{"compound": "Ta2Nb2SiC2", "space_group": "R3m", "method": "DFT-PBEsol", "energy of formation [eV per atom]": -0.5}
{"compound": "NbW2MoTe8", "space_group": "P3m1", "method": "DFT (r2SCAN)", "remark": "doubtful: it includes the strain energy of another functional's geometry", "energy of formation [eV per atom]": -0.2}
{"compound": "B2SbAs", "space_group": "Cm", "system": "50% unlike-species pairs, Cm ordering", "method": "DFT-PBEsol", "energy of formation [eV per atom]": 0.2}
{"compound": "RbPaF6", "space_group": "Cmme", "method": "PBE0", "calculated band gap [eV]": 7.3}
{"compound": "Pt3Cu4", "space_group": "R3m", "method": "PET-OMat-S (machine-learned potential)", "volume [Å³ per atom]": 14}
{"compound": "HfTiPt2S8", "space_group": "P2/m", "method": "r2SCANh", "calculated smallest direct gap [eV]": 1.287}
{"compound": "Ge4P5N3", "space_group": "R3", "method": "hybrid DFT (HSE06)", "calculated band gap [eV]": 0.0}
{"compound": "Al3B2Sb5", "space_group": "I-4m2", "system": "(001) biaxial strain, ε = -3%", "method": "DFT (LDA)", "calculated band gap [eV]": 0.2}